Simulation summary

InGa₃P₃Sb [#160] (-0.5% (0001) biaxial strain) was studied in SevenNet-0 (machine-learned potential), where its volume per atom equals 24 A^3/atom.
Within r2SCAN+rVV10, Ge₂O₃ [#148] is found to have a volume per atom of 13 A^3/atom.
Ti3Zn2Al [P4/mmm] was studied in DFT-LDA, where its volume per atom equals 15 A^3/atom.
CuInPd [#11] was studied in GGA-PBEsol, where its volume per atom equals 15 A^3/atom.
Ca₂IrPt₃ [#166] was studied in HSE06 hybrid DFT, where its E_form equals -0.9 eV per atom.
Hf₂TiGeC₄ [#156] was studied in r2SCAN meta-GGA, where its min. optical phonon freq. at Γ (imag. as negative) equals 59.72 cm^-1, its average lattice thermal conductivity at 300 K equals 37.78 W/m-K, its phonon thermal conductivity perpendicular to the c-axis at 300 K equals 50.77 W/m-K and its Tr(κL)/3 at 300 K with zero isotopic mass variance equals 40.91 W/m-K.
Within r2SCAN meta-GGA, AgCd2InSe4 [I-42m] is found to have an E_form of -0.6 eV per atom.
Within r2SCAN meta-GGA, Ga₄PAs₃ [#6] (remark: without LO-TO splitting) is found to have a highest Γ-point phonon frequency of 354 cm^-1.
Within HSE06 hybrid DFT, InAl₃Sb₃As [#160] is found to have a calculated energy gap of 0.4 eV.
Ca₃InO [#221] was studied in DFT-LDA (remark: without LO-TO splitting), where its highest Γ-point phonon frequency equals 301 cm^-1.
Within GGA-PBEsol, CoCu₅ [#123] (lattice parameters set to CoPt₅ values) is found to have a calculated energy gap of 0.0 eV.
Pb₂SiGe₂C [#156] was studied in GGA-PBEsol (remark: doubtful: two programs disagree under PBEsol), where its mixing enthalpy with respect to P3m1 Pb₂SiGe₃ and P3m1 Pb₂SiC₃ equals 73.28 meV/atom.
CaMg2H6 [P4/mmm] was studied in AM05+SOC (remark: without LO-TO splitting), where its highest Γ-point phonon frequency equals 1719 cm^-1.
CaPt₃Si [#107] was studied in HISS, where its calculated energy gap equals 0.0 eV.
Within r2SCAN+D3(BJ), AsSeCl [P3m1] (+3% biaxial strain in the (0001) plane) is found to have a strain energy per atom of 13.63 meV/atom and an average in-plane stress (tensile positive) of 2.907 GPa.
MgAgCl3 [R-3] was studied in GGA-PBEsol, where its volume per atom equals 22 A^3/atom.
Ti2CrFe [Fm-3m] was studied in WC, where its calculated energy gap equals 0.0 eV.
Within GGA-PBEsol, Mg₂HgZnTeSe₃ [#25] is found to have an incompressibility of 49 GPa.
Within HSE06 hybrid DFT, In₂GaP₂Sb [#119] (1 GPa) is found to have a calculated energy gap of 0.9 eV.
BaCuSn [#44] was studied in r2SCAN meta-GGA, where its volume per atom equals 28 A^3/atom.
Within HSE06 hybrid DFT, BaPtWO6 [P312] (remark: without LO-TO splitting) is found to have a highest Γ-point phonon frequency of 788 cm^-1.
Within PET-MAD-S 1.6 (machine-learned potential), Mg3CdTe2S2 [Cmm2] is found to have a volume per atom of 28 A^3/atom.
Within PBE0, Lu2Al2GaN5 [R-3m] is found to have a calculated Eg (direct) of 3.904 eV, a G_VRH of 115.2 GPa, a Hill Young's modulus EH of 294.7 GPa, an elastic modulus C11 of 420.3 GPa, an elastic modulus C12 of 148.5 GPa and an elastic modulus C13 of 93.62 GPa.
Within r2SCAN meta-GGA, TiCuAl₂ [#160] is found to have a c-axis resistivity scaling figure of merit (ρ0λ) of 73.75 10⁻¹⁶ Ω m².